Q: What does DFT-r2SCAN give for triclinic Mg2B2O5 in P1?
A: The avg. Bader vol. (Mg) is 5.0 Å³, the avg. Bader vol. (B) is 1.4 Å³ and the avg. Bader vol. (O) is 15.3 Å³.

Task: estimate the DFT-r2SCAN result for tetragonal SrAgZn2F8 in I-4.
Answer: ab-plane hole mass 7.9 m_e and hole effective mass along c 14 m_e

Task: estimate the r2SCAN+U+rVV10 result for orthorhombic NaMnIn2Cl5 in Cmc2_1.
Answer: E_form -1.4 eV atom⁻¹

Q: What does r2SCAN+rVV10 give for NaPbNpBr6 in P-31c?
A: The density of states effective mass for electrons is 13 m_e, the effective DOS N_c (T = 300 K) is 1.2e+21 per cm³, the gap to the next-higher conduction band in the same spin channel is 0.00 eV, the exchange splitting between the conduction band minima of the two spin channels is 0.67 eV, the m_h* is 41 m_e and the hole density-of-states effective mass is 9.7 m_e.